According to RPBE on rescaled r2SCAN geometries, the Cu-O pair (Cu on Rh's site and interstitial O) in Rh (Fm-3m) (108-site supercell) (remark: not checked against measurements) has a binding energy (of the most stable configuration found, positive if they attract) of 0.294 eV.
According to rev-vdW-DF2, the band of the O-H stretch of hydrogen-bonded OH bonded to two Al and Hf (the higher in wavenumber of 2 such; one mode per cell) at the reacting site after the step O-H* + Hf(OMe)4 → O-Hf(OMe)3* + MeOH on hydroxylated α-Al2O3(0001) surface with 15.3 bridging OH groups per nm² (1.4 nm² surface cell) (remark: the product may have lower forms) has a mean length of the stretching bonds of 0.978 Å.
At the ωB97M-V//r2SCAN+rVV10 level, the reaction O-In(NMe2)2* + H2O → O-In(NMe2)(OH)* + HNMe2 (co-reactant's ligand exchange; following O-H* + In(NMe2)3 → O-In(NMe2)2* + HNMe2; the grafted In is bonded to one O and two OH of the surface) on hydroxylated beta-Ga2O3 (010) surface with 5.8 terminal and 5.8 bridging OH groups per square nanometre (1.37 nm² supercell) (remark: r2SCAN+rVV10 missed its lab check on barriers; a barrierless path may exist; a higher saddle may lie on the way; the saddle covers only a later part of the step) shows an activation barrier (from the start of the path) of 0.03 eV and a transition-state energy (relative to the separated reactants) of -1.17 eV.
According to LAK on r2SCAN geometries, an O atom (bonded to 1 Ga and 2 Zn; 3.82 Å from the defect) at an O vacancy with one H 4.0 Å away (charge -1; as H on metal; the missing O was bonded to 1 Ga and 2 Zn; the metals nearest to the vacant site are Zn at 1.4 Å, Zn at 1.7 Å, Ga at 2.1 Å, Ga at 3.1 Å and Zn at 3.2 Å) in amorphous Ga-Zn mixed oxide with a molar Ga-to-Zn ratio of 1:2 (remark: such values missed their lab check; a learned potential made the glass; metals trap two of the electrons, and in HSE06 such forms are almost never as stable as charge +1) has a quadrupole coupling C_Q of ¹⁷O of 4.15 MHz.